When N2O on Rh(111) in the presence of preadsorbed Cp (1.9 × 10¹⁴ cm⁻²) (1.57 nm² surface supercell) is calculated with r²SCAN+rVV10//rev-vdW-DF2 (remark: the same calculation in rev-vdW-DF2 missed its lab check on clean surfaces; the slab's lower magnetic state isn't used; the clean surface's cell may differ in width), the change in E_ads with respect to the pristine surface (positive = less strongly bound) is -0.15 eV.